First-principles data

Si2N• center near the Si2N2O/Si(001) interface, 3.2 Å into the amorphous Si2N2O from interface 2 by r2SCAN (remark: one site in one model; shallow levels aren't counted) -> most stable charge state over the full Si bandgap -1 e
wurtzite Al0.67Sc0.33N with Gd on 16.7% of the cation sites, stress-free, one quasi-random Al24Sc16Gd8N48 cell by HSE06 (remark: the same calculation in r2SCAN+rVV10 missed its lab check) -> thickness-mode electromechanical coupling coefficient kt² 23.3 %